We ran HSEsol on the Ag₂GeS₃ (0 1 0) surface in Cc (12.1 Å film) and found that its ionization potential is 6.47 eV.